When the intrinsic I2 fault on the (0001) plane in gallium mononitride [P6_3mc, No. 186] (p = 2×10²⁰ cm⁻³) is calculated with r2SCAN, the normal displacement across the fault (positive for expansion) is 0.009 Å.
When the intrinsic stacking fault (ISF) on (111) in boron monoarsenide [F-43m, No. 216] (p = 10×10²⁰ cm⁻³) is calculated with r2SCAN, the normal displacement across the fault (positive for expansion) is 0.045 Å.
When the antiphase boundary on (110) in CdTe [F-43m] (after sliding sideways from the ideal structure, with 10×10²⁰ free holes per cm³) is calculated with r2SCAN, the normal displacement across the fault (positive for expansion) is 0.058 Å.
When the inversion domain boundary of the type IDB* on (10-10) in InP [P63mc] is calculated with r2SCAN, the normal displacement across the fault (positive for expansion) is 0.09 Å.
When the (0001) intrinsic stacking fault with ...ABABCBCB... stacking in zinc monoxide [P6_3mc, No. 186] (3% out-of-plane tensile strain, with work against the resulting constant stress counted in the energy) is calculated with r2SCAN, the normal displacement across the fault (positive for expansion) is 0.01 Å and the electron potential-energy step across the fault, towards the cation face is -0.059 eV.
When the intrinsic stacking fault (ISF) on (111) in copper [Fm-3m, No. 225] (3% out-of-plane tensile strain, with work against the resulting constant stress counted in the energy) is calculated with r2SCAN (remark: rough), the normal displacement across the fault (positive for expansion) is 0.01 Å.